{"formula": "Rb₄Li₂BiSb", "sg": "Amm2, orthorhombic", "xc": "PBEsol", "shear modulus (Hill average) [GPa]": 6.89, "Young's modulus (Hill average) [GPa]": 17.65, "highest zone-centre vibration of the computed cell [cm⁻¹]": 422.0, "energy of mixing from Rb2LiBi and Rb2LiSb in the Cmcm structure [meV/atom]": 0.303, "Poisson's ratio (Hill average)": 0.280, "longitudinal speed of sound in a polycrystal [km/s]": 2.488}